## CdTi2O5 (cadmium titanium oxide) (space group Cmcm, No. 63)
optB86b-vdW results
remark: doubtful: it includes the strain energy of another functional's geometry
formation energy from the elements: -2.67 eV atom⁻¹

## SrLaAsS (space group R3m, No. 160)
TM results
formation energy from the elements: -1.87 eV atom⁻¹

## MgCd5S2Te4 (space group P3m1, No. 156)
PBEsol+D3(BJ) results
remark: doubtful: it includes the strain energy of another functional's geometry
formation energy from the elements: -0.44 eV atom⁻¹

## MgYInCu (space group F-43m)
LAK results
formation energy from the elements: -0.28 eV atom⁻¹

## Hf2VSe4Te2 (space group P3m1, No. 156)
HSE results
remark: doubtful: it includes the strain energy of another functional's geometry
formation energy from the elements: -1.15 eV atom⁻¹

## PdPtS4Cl4 (space group P-1)
DFT-LDA results
formation energy from the elements: -0.56 eV atom⁻¹

## intermetallic HfPdAgCd (space group F-43m, No. 216)
HSE results
formation energy from the elements: -0.35 eV atom⁻¹

## C15 LaNi2
r2SCAN+rVV10 results
formation energy from the elements: -0.26 eV atom⁻¹
experimental value: LaNi2 (phase not stated): formation enthalpy = -59.9 kJ/mol

## intermetallic La2Ag3Al (space group Cm, No. 8)
HSE results
formation energy from the elements: -0.36 eV atom⁻¹

## NbZrC (niobium zirconium carbide) (space group P3m1, No. 156)
optB88-vdW results
remark: doubtful: it includes the strain energy of another functional's geometry
formation energy from the elements: -0.57 eV atom⁻¹

## AgRbK2OI2 (space group I4mm)
r2SCAN+D3(BJ) results
formation energy from the elements: -1.31 eV atom⁻¹

## Y2PdAl6 (space group P-3m1)
OFR2 results
formation energy from the elements: -0.57 eV atom⁻¹

## intermetallic Fe3GaAl2 (space group P4/mmm, No. 123)
AM05 results
remark: doubtful: the cell isn't fully relaxed
formation energy from the elements: -0.30 eV atom⁻¹

## Zr3Ti3Ge2As (space group P-62m, No. 189)
HSE results
formation energy from the elements: -0.97 eV atom⁻¹

## Heusler VNi2Al
GGA-PBEsol results
formation energy from the elements: -0.40 eV atom⁻¹

## NaLuAs2O7 (space group C2)
mBEEF results
formation energy from the elements: -2.23 eV atom⁻¹